Sc3Ir2PdAl3 in P-62m, no. 189
functional: r²SCAN
C11: 158 GPa
C12: 132 GPa
C13: 125 GPa
C33: 155 GPa
C44: 60.8 GPa

ScMn4As2 in P42/mnm, no. 136
functional: r²SCAN
net spin moment: 0.00 Bohr magnetons per atom

Ba2Cu5Ga4 in Fmmm, no. 69
functional: r²SCAN
real part of the dielectric function at 633 nm: -4.4
ε″(633 nm): 18

YF3 in Cmcm, no. 63
functional: r²SCAN
K/G: 2.19
longitudinal sound velocity: 6.10 km s⁻¹
speed of sound (transverse waves): 3.25 km s⁻¹
average acoustic velocity: 3.63 km s⁻¹
Debye characteristic temperature: 473 K
κ_ph,min: 1.3 W/(m·K)